reaction Ru(cymene)(tmm)* → Ru(tmm)* + cymene* on Ru(0001) precovered with 3.8 NH per nm², 1.59 nm² cell, cymene: p-cymene, tmm: trimethylenemethane
functional: harmonic transition-state theory on r²SCAN+rVV10//rev-vdW-DF2
remark: the same calculation in rev-vdW-DF2 missed its lab check on clean surfaces' barriers; the path may rise further; only an estimate, as no saddle converged; may be too fast, as any rise to the separated fragments isn't counted
log10(k_f/s⁻¹) at 200 °C: 1.9
log10(k_f/s⁻¹) at 300 °C: 4.0
log10(k_f/s⁻¹) at 400 °C: 5.5

CH₃OH* → CH₃O* + H* on Mo(110) precovered with 5.3 Cl/nm², 1.12 nm² of surface per periodic cell
functional: harmonic transition-state theory on RPBE//rev-vdW-DF2
remark: the layer rearranges into a higher form than its reference, and a lower one may exist
log10(k_f/s⁻¹) at 200 °C: 7.7
log10(k_f/s⁻¹) at 300 °C: 8.7
log10(k_f/s⁻¹) at 400 °C: 9.4
log10 of the reverse rate constant in s⁻¹ at 300 °C, per site at unit coverages: 1.0

reaction Rh(hfac)(CO)2* → Rh(CO)2* + hfac* on Rh(111) precovered with 10.2 Si per nm², 1.57 nm² cell, hfac: hexafluoroacetylacetonate
functional: harmonic transition-state theory on rev-vdW-DF2
remark: this method missed its lab check on clean surfaces' barriers; the surface itself rearranges; may be too fast, as any rise to the separated fragments isn't counted
log10(k_f/s⁻¹) at 200 °C: 10.7
log10(k_f/s⁻¹) at 300 °C: 11.2
log10(k_f/s⁻¹) at 400 °C: 11.5

the reaction Ir(cyclo[C(CH2CH2)CHCHCHCH])(chd)* → Ir(chd)* + cyclo[C(CH2CH2)CHCHCHCH]* on Ir(100), chd: 1,3-cyclohexadiene
functional: harmonic transition-state theory on RPBE//rev-vdW-DF2
remark: an adsorbate's ring lies on the surface, and has nearly left its metal
log10(k_f/s⁻¹) at 200 °C: 4.3
log10(k_f/s⁻¹) at 300 °C: 5.8
log10(k_f/s⁻¹) at 400 °C: 6.9

splitting of chemisorbed CH₃N into adsorbed CH₂N and a hydrogen adatom on Al-terminated NiAl(100)
functional: harmonic transition-state theory on RPBE//rev-vdW-DF2
log10(k_f/s⁻¹) at 200 °C: 9.3
log10(k_f/s⁻¹) at 300 °C: 9.9
log10(k_f/s⁻¹) at 400 °C: 10.3
log10 of the reverse rate constant in s⁻¹ at 300 °C, per site at unit coverages: 9.7

splitting of surface-bound CHCHCHC into surface-bound CCHCHC and one hydrogen adatom on the molybdenum/silicon-terminated (110) face of tetragonal MoSi₂
functional: harmonic transition-state theory on optB88-vdW//rev-vdW-DF2
remark: the same calculation in rev-vdW-DF2 missed its lab check on barriers
log10(k_f/s⁻¹) at 200 °C: 5.5
log10(k_f/s⁻¹) at 300 °C: 6.8
log10(k_f/s⁻¹) at 400 °C: 7.8
log10 of the reverse rate constant in s⁻¹ at 300 °C, per site at unit coverages: 5.8